First-principles data

## the gas-phase reaction RuCp2 → Ru(cyclo[CCHCHCHCH])Cp + H
a collision-limit estimate on r2SCAN-D4//PBE0-D3(BJ) with Lindemann falloff results
remark: not checked against measurements
log10 of the upper-bound first-order rate constant (s⁻¹) at 300 °C under 100 Pa of N₂: -23.3